Computed values

Compound; Case; Theory; Remark; Result
slab model of the orthorhombic Pca21 HfO2 (001) surface (free-standing, 6 cation layers); polar direction c, 1×2 lateral cell, positive face capped with 2 OH⁻ and negative face with 2 H⁺, 1 Ca atoms on the Hf sublattice and 1 vacant O site per 52 Å² cell, dopants confined to the outermost cation layer of the positive-polarity face; one-shot HSE06 on r2SCAN+rVV10 orbitals and geometries; the same calculation in r2SCAN+rVV10 missed its lab check; segregation energy from the film's middle (negative if favorable) -0.364 eV per Ca
InAs (F-43m) with Mg replacing 1.56% of the In atoms (2.8×10²⁰ cm⁻³); regular array of uncharged dopant atoms, r2SCAN+rVV10-optimized cell of the undoped host, spin-orbit effects omitted; r2SCAN; the same calculation in HSE06 missed its lab check; "theoretical energy gap change of the dopant-free host with an equal number of holes in a homogeneous neutralizing background 0.005 eV; absorption-edge blueshift for the pristine host with as many holes and a uniform compensating background 0.252 eV; hole optical mass in the jellium-doped pure host at equal carrier density 0.470 m0; unscreened plasma energy of the undoped host at the same hole concentration with a jellium background 0.903 eV"
hydroxylated m-ZrO2(-111) at a bridging OH coverage of 4.5 nm⁻²; "O atom (in C6H18N3O3Zr; bonded to H and O; accepting an H bond from O, donating an H bond to O) of the adsorbed product of the step O-Zr(NMe2)3* + O3 → O-Zr(NMe2)2(NMeCH2-OOOH)* (earlier: Zr(NMe2)4 binds at O-H and loses NMe2 as HNMe2), adsorbed at a surface density of 0.75 × 10¹⁴ per cm²"; r2SCAN ΔSCF on r2SCAN+rVV10 geometries; "not checked against measurements; the product may have lower forms"; initial-state contribution to the O 1s core-level shift relative to O bonded to O in gas-phase O3 -0.80 eV
clean (110) facet of Mo; "MoO2Cl2 adsorbed on a full inhibitor layer of thiophene (bound by thiophene → C4H4S*; 2.6 per nm²), supercell area of 1.54 nm²"; transition-state theory on optB88-vdW//r2SCAN+rVV10; "not checked against measurements; with estimated vibrations"; "Arrhenius activation energy of molecular desorption at 400 °C 1.96 eV; log10 of the rate constant for non-dissociative desorption in s⁻¹ at 250 °C -0.7; log10 of the rate constant for non-dissociative desorption in s⁻¹ at 400 °C 3.5; log10 of the rate constant for non-dissociative desorption in s⁻¹ at 550 °C 6.2"
HN(CH3)2* -> N(CH3)2* + H* on γ-TiAl(110) with Al termination; -; rev-vdW-DF2; not checked against measurements; energy change of the surface reaction, each species adsorbed on its own -0.39 eV
HCl-modified hydroxylated α-cristobalite SiO2(101), starting from 4.9 single silanols per nm² and adsorbing 4.9 HCl per nm²; cell area 1.63 nm²; HSE06//r2SCAN+rVV10; -; modification-induced vacuum level shift, measured against the potential deep inside the slab 1.02 eV
protonolysis reaction AlCl3 + (CH3)2NNH2 → Al(CH3N(CH3)NH)Cl2 + HCl in the gas phase; -; collision-limit rate theory on ωB97M-V//ωB97X-D3(BJ); "this method missed its lab check on rates; no saddle was found, and the real rate may be far lower; the pair may be trapped as a complex"; "log₁₀ of the upper-bound fraction of reactive collisions at 100 °C (infinite-pressure limit) -5.0; log₁₀ of the upper-bound fraction of reactive collisions at 200 °C (infinite-pressure limit) -4.2; log₁₀ of the upper-bound fraction of reactive collisions at 300 °C (infinite-pressure limit) -3.6; log₁₀ of the upper-bound fraction of reactive collisions at 400 °C (infinite-pressure limit) -3.2"
low-density a-InGaZnO4 model with ρ = 4.75 g·cm⁻³; O atom (bonded to 4 In at 2.05 to 2.52 Å), melt-quench model no. 1, without defects; HSE06 on r2SCAN geometries; "such values missed their lab check; a learned potential made the glass; the sign means little, as η is near 1"; ¹⁷O quadrupolar coupling constant C_Q -2.02 MHz